First-principles data

According to r2SCAN, rhombohedral Sc4RhAg2In intermetallic (space group R-3m) has a ratio of absorption cross-section to particle volume for a small sphere suspended in water at wavelengths of 400 to 700 nm of 20 μm²/μm³ and a ratio of absorption cross-section to particle volume for a small sphere suspended in water at wavelengths of 700 to 1350 nm of 8.0 μm²/μm³.

At the r2SCAN level, monoclinic Mg3AgGa intermetallic (space group C2/m) shows a ratio of absorption cross-section to particle volume for a small sphere suspended in water at wavelengths of 400 to 700 nm of 7.1 μm²/μm³ and a ratio of absorption cross-section to particle volume for a small sphere suspended in water at wavelengths of 700 to 1350 nm of 2.3 μm²/μm³.

According to r2SCAN, monoclinic Ag2Au intermetallic (space group C2/m) has a ratio of absorption cross-section to particle volume for a small sphere suspended in water at wavelengths of 400 to 700 nm of 39 μm²/μm³ and a ratio of absorption cross-section to particle volume for a small sphere suspended in water at wavelengths of 700 to 1350 nm of 1.0 μm²/μm³.

According to r2SCAN, tetragonal Ni6Zn2CN (space group P4/mmm) has a ratio of absorption cross-section to particle volume for a small sphere suspended in water at wavelengths of 400 to 700 nm of 20 μm²/μm³ and a ratio of absorption cross-section to particle volume for a small sphere suspended in water at wavelengths of 700 to 1350 nm of 8.9 μm²/μm³.

At the r2SCAN level, tetragonal lanthanum copper gold germanide (La2Cu3AuGe4) (space group P-4m2) shows a ratio of absorption cross-section to particle volume for a small sphere suspended in water at wavelengths of 400 to 700 nm of 15 μm²/μm³ and a ratio of absorption cross-section to particle volume for a small sphere suspended in water at wavelengths of 700 to 1350 nm of 7.2 μm²/μm³.

According to r2SCAN, monoclinic CuAg8 intermetallic (space group C2/m) has a ratio of absorption cross-section to particle volume for a small sphere suspended in water at wavelengths of 400 to 700 nm of 50 μm²/μm³ and a ratio of absorption cross-section to particle volume for a small sphere suspended in water at wavelengths of 700 to 1350 nm of 0.40 μm²/μm³.

At the r2SCAN level, orthorhombic lanthanum rhodium germanide (La4Rh3Ge) (space group Pmm2) shows a ratio of absorption cross-section to particle volume for a small sphere suspended in water at wavelengths of 400 to 700 nm of 13 μm²/μm³ and a ratio of absorption cross-section to particle volume for a small sphere suspended in water at wavelengths of 700 to 1350 nm of 5.1 μm²/μm³.

At the r²SCAN+rVV10 level, rhombohedral gold bismuth antimonide (Au2Bi2Sb) (space group R-3m) shows a ratio of absorption cross-section to particle volume for a small sphere suspended in water at wavelengths of 400 to 700 nm of 5.4 μm²/μm³ and a ratio of absorption cross-section to particle volume for a small sphere suspended in water at wavelengths of 700 to 1350 nm of 1.3 μm²/μm³.

According to r2SCAN, tetragonal Fe2WAl intermetallic (space group P4/mmm) has a ratio of absorption cross-section to particle volume for a small sphere suspended in water at wavelengths of 400 to 700 nm of 12 μm²/μm³ and a ratio of absorption cross-section to particle volume for a small sphere suspended in water at wavelengths of 700 to 1350 nm of 4.7 μm²/μm³.

At the r2SCAN level, hexagonal Co3Ni intermetallic (space group P6_3/mmc) shows a ratio of absorption cross-section to particle volume for a small sphere suspended in water at wavelengths of 400 to 700 nm of 10 μm²/μm³ and a ratio of absorption cross-section to particle volume for a small sphere suspended in water at wavelengths of 700 to 1350 nm of 3.7 μm²/μm³.

According to r2SCAN, tetragonal barium aluminum germanide (Ba2Al7Ge) (space group P-4m2) has a ratio of absorption cross-section to particle volume for a small sphere suspended in water at wavelengths of 400 to 700 nm of 11 μm²/μm³ and a ratio of absorption cross-section to particle volume for a small sphere suspended in water at wavelengths of 700 to 1350 nm of 4.4 μm²/μm³.

According to r2SCAN, tetragonal Ca2Au3Zn4Al intermetallic (space group P-4m2) has a ratio of absorption cross-section to particle volume for a small sphere suspended in water at wavelengths of 400 to 700 nm of 25 μm²/μm³ and a ratio of absorption cross-section to particle volume for a small sphere suspended in water at wavelengths of 700 to 1350 nm of 3.6 μm²/μm³.

According to r2SCAN, hexagonal LaHg2 intermetallic (space group P6/mmm) has a ratio of absorption cross-section to particle volume for a small sphere suspended in water at wavelengths of 400 to 700 nm of 20 μm²/μm³ and a ratio of absorption cross-section to particle volume for a small sphere suspended in water at wavelengths of 700 to 1350 nm of 5.1 μm²/μm³.

At the r2SCAN level, orthorhombic YCuGa4 intermetallic (space group Cmcm) shows a ratio of absorption cross-section to particle volume for a small sphere suspended in water at wavelengths of 400 to 700 nm of 10 μm²/μm³ and a ratio of absorption cross-section to particle volume for a small sphere suspended in water at wavelengths of 700 to 1350 nm of 3.3 μm²/μm³.

At the r2SCAN level, cubic Zn13Al16 intermetallic (space group I-43m) shows a ratio of absorption cross-section to particle volume for a small sphere suspended in water at wavelengths of 400 to 700 nm of 2.9 μm²/μm³ and a ratio of absorption cross-section to particle volume for a small sphere suspended in water at wavelengths of 700 to 1350 nm of 0.88 μm²/μm³.

According to r2SCAN, monoclinic lanthanum ruthenium carbide (La4Ru3C5) (space group C2/m) has a ratio of absorption cross-section to particle volume for a small sphere suspended in water at wavelengths of 400 to 700 nm of 17 μm²/μm³ and a ratio of absorption cross-section to particle volume for a small sphere suspended in water at wavelengths of 700 to 1350 nm of 6.4 μm²/μm³.